We ran SCAN on Sr2RuTaO6 [P4/mmm] ((001)-plane biaxial strain: +1.6%) and found that its density of states within about 0.2 eV of the Fermi level is 0.207 states/eV per atom, its spin polarisation near the Fermi level is -84.61 % and its largest spin moment on one atom is 0.776 μB. We ran PET-OMat-S (machine-learned potential) on W3MoO12 [I4mm] (under uniaxial strain of +2% in the [110] direction) and found that its volume is 14.4 Å³/atom. When BaTiO3 (R3m) is measured, a = 5.656, c = 6.951 Å (rhombohedral, hexagonal axes). When BaTiO3 (P4mm) is measured, the density is 6.017 g/cm³ (theoretical (fully dense) density). We ran PBEsol on rhombohedral barium titanium oxide [R3m] and found that its lattice constant a is 5.649 Å, its lattice constant c is 6.945 Å, its density is 6.052 g/cm³ and its mean distance to the nearest neighbour is 2.058 Å. Experimentally, unstrained LaGaO3 (orthorhombic perovskite, Pnma) has a band gap of 4.4 eV. When lanthanum gallate [I4/mcm] (at the lattice parameters of LaAlO3) is calculated with r2SCAN, the theoretical band gap is 4.11 eV. We ran MACE-MPA-0 (machine-learned potential) on Co2NiRh2CuAl6 [Pmm2] and found that its lowest optical phonon at the zone centre (negative if imaginary) is 52.73 cm⁻¹. We ran PBEsol on InGa5N6 [Cm] (under uniaxial strain of +3% in the [100] direction) and found that its hole mass (harmonic mean over directions) is 0.368 m_e, its energy relative to the unstrained cell is 8.076 meV/atom and its uniaxial stress, positive in tension is 7.300 GPa. When Ga7P5As2 [R3m] is calculated with GFN1-xTB (tight binding), the elastic constant C44 is 31.66 GPa, the Poisson's ratio (Hill average) is 0.273, the Vickers hardness (empirical estimate) is 5.318 GPa, the longitudinal speed of sound in a polycrystal is 5.239 km/s, the transverse speed of sound in a polycrystal is 2.929 km/s and the elastic Debye temperature is 341.8 K. When gamma-titanium aluminide [P4/mmm] is calculated with LDA, the density of states within about 0.2 eV of the Fermi level is 0.854 states/eV per atom and the mean Fermi velocity is 3.873 10⁵ m/s.